[r2SCAN] Fe2TlSe2 (I4/mmm), point defect Cu_Fe, 1 in 10: net μ_spin per cell = 32 μ_B, largest local spin magnetic moment μ_spin = 3.297 μ_B
[PBEsol] Al5AsSb4 (I-4), neutral H interstitial, 40-atom cell (remark: doubtful: the moment doesn't fit the electron count, so bands are partly filled on this k-mesh): net μ_spin per cell = 0.503 μ_B, largest local spin magnetic moment μ_spin = 0.029 μ_B
[PBEsol] SrHgO2 (R-3m), point defect Bi_Hg, 1 in 7: net μ_spin per cell = 0.999 μ_B, largest local spin magnetic moment μ_spin = 0.252 μ_B
[PBEsol] Cs4AuHCl2 (P2/m), point defect Se_Cl (site 1 of 2), 1 in 8: net μ_spin per cell = 1 μ_B, largest local spin magnetic moment μ_spin = 0.490 μ_B
[r2SCAN] c-BN, point defect F_i (q = 0), 54-atom cell: net μ_spin per cell = 1 μ_B
[revM06] Mn2GeBr6 (C2/m), point defect Fe_Mn, 1 in 8: net μ_spin per cell = 39 μ_B, largest local spin magnetic moment μ_spin = 4.609 μ_B
[HSE06] rock-salt CdS (Fm-3m), Cr substituting for Cd, 1 in 27: net μ_spin per cell = 4 μ_B, largest local spin magnetic moment μ_spin = 3.177 μ_B
[r2SCAN] Ca2Al2O5 (Ima2), point defect Pd_Ca, 6.25% Pd: net μ_spin per cell = 2 μ_B, largest local spin magnetic moment μ_spin = 1.306 μ_B